With HISS, we obtain for V_O near the Al₂O₃/GaN(0001) interface (0.8 Å into the amorphous Al2O3 from interface 1, the Ga face, (0001), of GaN against Al2O3, at a site bonded to 2 Al + 1 Ga, Fermi level at the VBM of GaN, against O2 molecules) (remark: one site in one model; not checked against measurements) an E_f (q = +1) of 3.33 eV and an E_f (q = 0) of 5.62 eV.
Calculations on Ge_N in hexagonal gallium(III) nitride (charge +1, spin 1, about C3v symmetry, nucleus: Ga with 4 N at 1.92 to 1.96 Å, 4.98 Å from the atom with the most spin, mean of 6 alike) with HSE06 hybrid DFT yield a nuclear quadrupole coupling constant (NQCC) of gallium-69 of -8.96 MHz, an EFG asymmetry (Vxx − Vyy)/Vzz of 0.79, a Voronoi spin population of the atom of 0.007 electrons, a Ns↑ − Ns↓ in the atom's PAW sphere of 0.001 electrons, a p-projected spin magnetization within the atom's PAW sphere of 0.005 electrons and a d contribution to the site's PAW-sphere spin magnetisation of 0.003 electrons.
With r2SCAN+rVV10, we obtain for Cd-doped tetragonal (P42/nmc) ZrO₂ with Cd on 3.12% of cation sites and compensating vacancies on 1.56% of O sites (stress-free, one quasi-random Zr31CdO63 cell) a crystallographic density of 6.094 g/cm^3 and an effective phonon frequency of the polar modes of 212 cm^-1.
Calculations on isolated W atom on defective free-standing ML 1T-PtS₂ (one V_S, upper S sublayer) (at the transition state for passing through) with r2SCAN+rVV10 yield a height above the mid-plane of the sheet of -2.72 angstrom, an atoms-in-molecules (AIM) charge on W of 0.85 e, a Hirshfeld moment on W of 3.73 μB, a spin moment of the whole cell (N↑ − N↓) of 4 μB, a minimum W–S distance of 2.31 angstrom and a minimum W–Pt distance of 2.99 angstrom.